Computed values

## CaY2ZrAs4 [P2/m], Ca_Zr^{0}, periodic cell with 32 atoms
LDA results
density of states within about 0.4 eV of the Fermi level: 0.286 states/eV per atom